formula & symmetry & system & functional & remark & result & expt. \\
\hline
ZrAu3 & I4/mmm & - & HSE & - & volume per atom 18 Å³/atom & - \\
Ca$_2$HfTiSb$_4$ & P2/m & - & rVV10 & - & D(E) averaged from about 0.2 eV below to about 0.2 eV above E$_F$ 0.314 states/eV per atom & - \\
Rh$_2$Ni$_3$ & Immm & -1.5% biaxial strain in the (100) plane & r²SCAN & - & unit cell dimension a 2.639 Å; cell length b 3.551 Å; unit-cell parameter c 12.68 Å; density 10.68 g/cc; mean nearest-neighbour distance 2.499 Å; d$_{min}$(Ni–first shell) 2.489 Å & - \\
MnFe$_2$Sn & Fm$\bar{3}$m & - & SevenNet-l3i5 (machine-learned potential) & not the ground state & formation energy from the elements 0.1 eV atom⁻¹ & - \\
ScAl$_2$Si & I$\bar{4}$m2 & - & GGA-PBEsol & - & C13 43.89 GPa; C33 200.0 GPa; C44 83.95 GPa; ħω_p (directional average) 4.991 eV; bare in-plane plasma frequency ω$_p$,ab 5.067 eV; Drude ħω_p (c-axis component) 4.836 eV & - \\
Ta3Ir5 & Amm2 & - & GGA-PBEsol & - & volume per atom 15 Å³/atom & - \\
ZnRhF$_6$ & R$\bar{3}$ & +2.4% biaxial strain in the (0001) plane & SevenNet-0 (machine-learned potential) & - & lowest zone-center optical phonon frequency (negative if imaginary) 94.29 cm^-1 & - \\
AlSbO4 & P3121 & on the lattice of AlAsO4 & r²SCAN & - & mean nearest-neighbour distance 1.764 Å; ⟨d$_{NN}$⟩ (Sb site, 4-fold coordination) 1.862 Å & - \\
Ag$_2$SiS$_3$ & P2$_1$/c & - & GGA-PBEsol & - & lowest zone-center optical phonon frequency (negative if imaginary) 28.09 cm^-1; ε$_∞$ (isotropic average) 7.049; n$_{avg}$ (long-wavelength limit, mean over directions) 2.655 & - \\
Ga$_2$S$_2$Te & Cc & +3% uniaxial strain along [100], other dimensions held & HSE & without LO-TO splitting & highest phonon wavenumber at q = 0 (without LO–TO splitting) 389 cm^-1 & - \\
BiGaF$_6$ & R$\bar{3}$ & +1% biaxial strain in the (11-20) plane & r²SCAN & without LO-TO splitting & highest phonon wavenumber at q = 0 (without LO–TO splitting) 582 cm^-1 & - \\
ordered W$_{0.5}$Mo$_{0.5}$Se$_2$ & Cm & at 4 GPa & rVV10 & - & volume per atom 20 Å³/atom & - \\
CaRu$_2$GeAs & I4mm & +1% biaxial strain in the (100) plane, other dimensions held & r²SCAN+SOC & - & D(E) averaged from about 0.2 eV below to about 0.2 eV above E$_F$ 0.516 states/eV per atom; ΔE vs. the undeformed cell 2.780 meV/atom; half-trace of the in-plane stress tensor (compression negative) 2.409 GPa & - \\
monoclinic Y2H2SOSe2 & Pm & - & HSE & - & calculated band gap E$_g$ 2.6 eV & - \\
MgSn5 & P-62m & +2.25% uniaxial strain along [0001], other dimensions held & OFR2 & - & D(E) averaged from about 0.2 eV below to about 0.2 eV above E$_F$ 0.505 states/eV per atom & - \\
As2O3 & P31c & at 7.5 GPa & r²SCAN+D3(BJ) & - & ε$_∞$ (isotropic average) 4.999; n$_{avg}$ (long-wavelength limit, mean over directions) 2.236; refractive index difference n$_e$ − n$_o$ 0.216 & As2O3 (claudetite, P21/c) at ambient pressure: size of the birefringence 0.14 (greatest minus least index); As2O3 (isotropic, octahedral form, Fd-3m) at ambient pressure: refractive index 1.755 (at 589 nm, made by sublimation) \\